DFT results

TASK gives lutetium stannate in Fd-3m, No. 227 a calculated widest gap near the Fermi level of 4.430 eV and a calculated gap between filled and empty levels of 4.430 eV.